* (111) diamond surface with 2/3 ML F and 1/3 ML H coverage at a strain of −1.7%: HSE06 hybrid DFT IE 7.21 eV, vacuum level relative to the conduction band minimum 1.87 eV
* fluorine on the (111) surface of silicon: r2SCAN IE 6.74 eV